Within GGA-PBE, TiWO$_4$ (No. 65) is found to have a ΔE$_f$ of -2.40 eV atom⁻¹.

When LiAlO2 (phase not stated) is measured, the formation enthalpy is -3.0799 eV/atom (298 K). Within GGA-PBEsol, LiAlO$_2$ (No. 160) is found to have a ΔE$_f$ of -2.70 eV atom⁻¹.